Simulation summary

Crystal; Symmetry; Functional; Crystal density [g/cm^3]; Decomposition energy (negative if stable) [meV/atom]; Cohesive energy [eV atom⁻¹]; Density of states at the Fermi energy [per eV per atom]
Fe4YZr; F-43m, no. 216; r²SCAN; 7.09; 34; 4.82; 0.31